Computed values

AgP$_{3}$O$_{8}$ [C2/m]
functional: HSE06
lattice constant a: 7.691 Å
lattice constant b: 4.834 Å
lattice constant c: 8.260 Å
density: 3.579 g/cm³
mean distance to the nearest neighbour: 1.586 Å
β of the conventional cell: 96.56 °

MgSc$_{6}$SnN$_{8}$ [P$\bar{4}$2m], neutral V$_\text{N}$ (next to 1 Mg and 3 Sc), cell size N$_{atoms}$ = 32
functional: PBEsol
remark: doubtful
computed widest gap near the Fermi level: 0.710 eV

PtAg$_{3}$ [Pm$\bar{3}$m], Sc$_\text{Ag}$, sublattice concentration 1/24
functional: PET-OMAD-S (machine-learned potential)
substitution energy: -2.67 eV

Ba2Mg4In3Ga [C222]
functional: r2SCAN
lattice constant a: 6.886 Å
lattice constant b: 6.907 Å
lattice constant c: 12.25 Å

KRuTeO6 [P312], (11-20) surface, 5.2 Å film
functional: HSE06
remark: not the ground state
mean distance to the nearest neighbour: 1.890 Å
distance between the film's outermost nuclei: 4.363 Å
shortest distance between two atoms: 1.676 Å

MgSiO$_{3}$ post-perovskite, Ta$_\text{Mg}$, sublattice concentration 1/12
functional: N12
remark: doubtful: it includes the strain energy of another functional's geometry
substitution energy: 6.80 eV

L10 AuCu [P4/mmm], Be substituting for Cu, 1 in 16
functional: vdW-DF3-opt1
remark: doubtful: it includes the strain energy of another functional's geometry
substitution energy: -0.12 eV

Ir$_{4}$Pt$_{4}$Cu$_{5}$Ni [P1]
functional: r2SCAN
density of states within about 0.4 eV of the Fermi level: 0.959 states/eV per atom
energy of mixing from Ir2Pt2Cu3 and Ir2Pt2Ni3 in the C2/m structure: 6.951 meV/atom

TiMoC (1 1 0) [I4$_{1}$md], film 6.0 angstroms in thickness
functional: r2SCAN
work function: 3.39 eV

Ti$_{5}$NbRu$_{6}$ (0 0 1) [Immm], film 19.5 angstroms in thickness
functional: r2SCAN
work function: 4.50 eV

Ni$_{3}$Cu$_{2}$Al (0001) [P$\bar{3}$m1], film 18.5 angstroms in thickness
functional: r2SCAN
surface energy: 2.13 J/m²

CaZn [R-3m]
functional: LDA
density of states within about 0.2 eV of the Fermi level: 0.790 states/eV per atom
mean Fermi velocity: 4.638 10⁵ m/s

InGa$_{2}$P$_{3}$ (1 0 0) [C2], film 11.8 angstroms in thickness
functional: HSE06
ionization energy: 5.64 eV

Bi$_{2}$O$_{2}$S (0 0 1) [Pnnm], film 5.7 angstroms in thickness
functional: HSE06
computed smallest direct gap: 0.983 eV

YbB$_{12}$ (0 0 1) [Fm$\bar{3}$m], film 3.7 angstroms in thickness
functional: r2SCAN+SOC
remark: doubtful: it includes the strain energy of another functional's geometry
surface energy: 3.77 J/m²

wurtzite MgSe [P63mc], Ga substituting for Mg, 1 in 24
functional: HSE06
computed widest gap near the Fermi level: 2.382 eV
computed gap between filled and empty levels: 0.507 eV
net spin moment of the cell: 1 μB
largest spin moment on one atom: 0.271 μB
measured: undoped MgSe (zinc blende, F-43m): band gap = 4.05 eV (300 K)